Within transition-state theory on r2SCAN+rVV10, the reaction H2O → OH* + H* (dissociative adsorption) on bare Ge(100), with buckled dimers (p(2×2)) (1.28 nm² cell) (remark: this method missed its lab check on barriers) is found to have a common logarithm of the barrier-crossing frequency per free site, in s⁻¹, from the gas at 1 Torr and 100 °C of 1.4, a common logarithm of the barrier-crossing frequency per free site, in s⁻¹, from the gas at 1 Torr and 200 °C of 1.5, a common logarithm of the barrier-crossing frequency per free site, in s⁻¹, from the gas at 1 Torr and 300 °C of 1.5, a common logarithm of the barrier-crossing frequency per free site, in s⁻¹, from the gas at 1 Torr and 400 °C of 1.6, a log k (base 10, s⁻¹) referenced to the adsorbed state, T = 100 °C of 3.7 and a log k (base 10, s⁻¹) referenced to the adsorbed state, T = 200 °C of 5.4.